We ran DFT-PBEsol on the TeTi₃ (111) surface in Pm3̄m, #221 (slab thickness = 7.1 Å) and found that its work function is 3.94 eV. We ran DFT-r2SCAN on the thortveitite-type cobalt pyroarsenate (110) surface (slab thickness = 5.0 Å) and found that its electron affinity is 4.97 eV. We ran PET-MAD-S 1.6 (machine-learned potential) on Ga5PSb4 in Imm2 and found that its lowest optical phonon at the zone centre (negative if imaginary) is 52.69 cm⁻¹. When Al₂AsGaSb₂ in Cm, #8 is calculated with DFT-HSE06, the formation energy is -0.36 eV per atom. We ran DFT-r2SCAN on Sn substituting for Co in Sr2CoNbO6 in Fm-3m (1 in 4) (remark: doubtful: the cells may be in different spin or electronic states, so their differences needn't come from the stated change) and found that its lattice constant a is 7.958 Å, its mean distance from the doped site to its 6 nearest neighbours is 2.041 Å and its change in volume per atom is 7.447 %. We ran optB88-vdW on Ag₄Ba₂Ge₃Sn in Amm2, #38 (remark: doubtful: it includes the strain energy of another functional's geometry) and found that its energy of mixing from BaAg2Sn2 and BaAg2Ge2 in the I4/mmm structure is -0.135 meV/atom. When the Ag₃Al₅ (110) surface in P4/mmm, #123 (slab thickness = 8.1 Å) is calculated with DFT-r2SCAN, the work function is 4.26 eV. We ran DFT-HSE06 on InPd₂RhSc₄ in R3̄m, #166 and found that its density of states within about 0.4 eV of the Fermi level is 0.431 states/eV per atom. We ran DFT-HSE06 on the Mo₅Ti₂ (0001) surface in R3̄m, #166 (slab thickness = 12.7 Å) and found that its calculated band gap is 0.00 eV. We ran DFT-HSE06 on C₁₅Hf₂Nb₁₆ in C2/m, #12 (intermediate pair) and found that its density of states within about 0.4 eV of the Fermi level is 0.257 states/eV per atom. When a neutral Sn vacancy (3-fold site) in Ba3Al2Sn3 in P21/m (32-atom cell, from the pure elements) is calculated with DFT-PBEsol, the formation energy is 1.81 eV. When Cd₂S₃Te₃Zn₄ in P3m1, #156 is calculated with DFT-HSE06, the calculated widest gap near the Fermi level is 0.809 eV and the calculated gap between filled and empty levels is 0.809 eV. When the B₂Pt₅ (110) surface in C2/c, #15 (slab thickness = 9.0 Å) is calculated with DFT-r2SCAN, the work function is 5.14 eV. When N₈Nb₃Ta₄Zr in P3m1, #156 is calculated with DFT-r2SCAN (remark: doubtful), the density of states within about 0.4 eV of the Fermi level is 0.229 states/eV per atom. We ran DFT-HSE06 on the AlC₂Nb₄P (112̄0) surface in P6̄m2, #187 (slab thickness = 4.8 Å) and found that its density of states within about 0.2 eV of the Fermi level is 0.431 states/eV per atom. When a neutral Te-site vacancy (site 2 of 2) in Pb₈S₃SeTe₄ in R3̄m, #166 (32-atom simulation cell) is calculated with DFT-PBEsol (remark: doubtful), the net spin moment of the cell is 0.181 μB and the largest spin moment on one atom is 0.013 μB.